First-principles data

At the RPBE//rev-vdW-DF2 level, CH<sub>3</sub>CH<sub>2</sub>OH(ads) → CH<sub>2</sub>CH<sub>2</sub>OH(ads) + H(ads) on Ru(0001) at a CH<sub>2</sub>CHCHCH<sub>2</sub> precoverage of 2.0 nm⁻² (slab area 1.02 × 10⁻¹⁴ cm² per cell) (remark: it binds differently on the clean surface) shows a ΔE<sub>a</sub>,app (covered − clean), with gas-phase reference states of 0.48 eV.
According to RPBE//rev-vdW-DF2, the reaction Ni(iPr-dad)2* → Ni(CH3CH(CH3)NCHCHNC(CH3)CH3)(iPr-dad)* + H* on Ni/Si-terminated NiSi(111) precovered with 2.6 Si per nm² (1.54 nm² cell, iPr-dad: 1,4-diisopropyl-1,4-diazabutadiene) (remark: DFT didn't follow the whole path; it binds differently on the clean surface) has a ΔE<sub>a</sub>,app (covered − clean), with gas-phase reference states of 0.59 eV.